Simulation summary

| Formula | System | Functional | Remark | Result |
|---|---|---|---|---|
| amorphous InGaZnO<sub>4</sub> quenched at 3 K/ps | O atom (neighbours Ga at 1.81 Å (which has 4 O), Ga at 1.94 Å (5 O), In at 2.29 Å (6 O), In at 2.29 Å (6 O)), pristine structure from quench run 8, 1 eV line broadening, absolute energy scale set by the measured peak of ZnO | r²SCAN with a full core hole | not checked against measurements; a learned potential made the glass | absolute height of the 1st of 2 peaks in the oxygen K-edge absorption spectrum 0.86 Mb; O K-edge XAS peak cross-section (peak 2 of 2) 1.01 Mb |
| amorphous Ga-Zn oxide (Ga:Zn = 1:5) | O atom (neighbours Zn at 1.96 Å (which has 4 O), Zn at 1.96 Å (4 O), Zn at 2.01 Å (4 O), Zn at 2.02 Å (4 O)), defect-free, quenched sample 7, 1 eV broadening, energy scale calibrated to ZnO's measured peak | r²SCAN with a full core hole | not checked against measurements; a learned potential made the glass | absolute height of the 1st of 3 peaks in the oxygen K-edge absorption spectrum 0.89 Mb; O K-edge XAS peak cross-section (peak 2 of 3) 0.89 Mb; σ<sub>peak</sub> (O K-edge XAS, peak 3 of 3) 0.49 Mb |
| Ga-Zn-O in the amorphous phase (Ga:Zn at. ratio 2:1) | O atom (of a hydroxyl; neighbours Zn at 1.89 Å (which has 4 O), Zn at 1.89 Å (4 O); H at 0.992 Å; 0.99 Å from the defect) at interstitial H (charge +1; as a hydroxyl; nearest metals Zn at 2.3 Å, Ga at 2.4 Å, Zn at 2.5 Å, Ga at 2.7 Å and Ga at 3.2 Å), broadening width 1 eV, energies corrected to reproduce the experimental peak in ZnO | r²SCAN with half a core hole | not checked against measurements; a learned potential made the glass; includes a lasting rearrangement of the glass | absolute height of the 1st of 3 peaks in the oxygen K-edge absorption spectrum 0.74 Mb; O K-edge XAS peak cross-section (peak 2 of 3) 1.03 Mb; σ<sub>peak</sub> (O K-edge XAS, peak 3 of 3) 0.96 Mb |
| In-Zn-O in the amorphous phase (In:Zn at. ratio 1:1) | O atom (neighbours Zn at 1.90 Å (which has 4 O), Zn at 1.91 Å (4 O), Zn at 1.94 Å (4 O), Zn at 2.36 Å (5 O)), pristine structure from quench run 5, 1 eV line broadening, absolute energy scale set by the measured peak of ZnO | r²SCAN with a full core hole | not checked against measurements; a learned potential made the glass | absolute height of the 1st of 4 peaks in the oxygen K-edge absorption spectrum 1.23 Mb; O K-edge XAS peak cross-section (peak 2 of 4) 0.72 Mb; σ<sub>peak</sub> (O K-edge XAS, peak 3 of 4) 0.52 Mb; cross section at the 4th of 4 maxima in the O K-edge XANES 0.48 Mb |
| a-In–Ga–Zn–O with cation ratio In:Ga:Zn = 4:1:1 | O atom (neighbours Zn at 1.97 Å (which has 5 O), Ga at 1.97 Å (4 O), In at 2.19 Å (3 O), In at 2.22 Å (6 O); 3.6 Å from the defect) at an O vacancy (charge 0; the missing O was bonded to 3 In; nearest metals In at 1.5 Å, In at 2.3 Å, In at 2.8 Å, In at 3.8 Å and In at 3.9 Å), broadening width 1 eV, energies corrected to reproduce the experimental peak in ZnO | r²SCAN with half a core hole | not checked against measurements; a learned potential made the glass; includes a lasting rearrangement of the glass | absolute height of the 1st of 3 peaks in the oxygen K-edge absorption spectrum 1.03 Mb; O K-edge XAS peak cross-section (peak 2 of 3) 1.16 Mb; σ<sub>peak</sub> (O K-edge XAS, peak 3 of 3) 0.60 Mb |